B$_4$La [P4/mbm, no. 127] by B3LYP => energy of formation -0.57 eV per atom
GdMnO3 [Pnma] by BLYP => energy of formation -2.73 eV per atom